First-principles data

Ni at the Σ13 (510) symmetric tilt grain boundary about [001] in fcc Cu (most stable solute configuration, Γ = 1/0.98 atoms/nm²) was studied in r2SCAN meta-GGA, where its d_min(Ni-Cu) at the Ni solute equals 2.43 Å, its Bader partial charge of the Ni impurity atom equals -0.07 e and its Ni solute Voronoi volume equals 11.2 Å^3.